SevenNet-0 (machine-learned potential) predicts that K2HgSiTe4 (P4/nbm) (P-42m order with 100% unlike pairs) has a formation energy of -0.56 eV atom⁻¹.